Simulation summary

With r²SCAN ΔSCF on r²SCAN+rVV10 geometries, we obtain for a surface Ge atom (bonded to 4 Ge; 2.0 Å below the surface's top heavy atom; one of 9 alike) of bare Ge(111), with adatoms and rest atoms (2×2) (remark: the real surface's full reconstruction is left out; a 3p hole stands in for the 3d one) a core-level Ge 3d5/2 binding energy (from the vacuum level, calibrated to one measured line) of 33.63 eV, a core-level Ge 3d5/2 binding-energy shift (relative to the substrate's own line) of -0.20 eV, an initial-state part of the Ge 3d5/2 shift (relative to the substrate's own line) of -0.19 eV and a final-state (screening) part of the Ge 3d5/2 shift (relative to the substrate's own line) of -0.01 eV.
With CCSD(T)//ωB97X-D3(BJ), we obtain for the gas-phase dissociative ionization e⁻ + GeMeBr3 → GeBr3 + CH3⁺ + 2 e⁻ (remark: not checked against measurements) a thermochemical threshold energy at 0 K of 13.06 eV.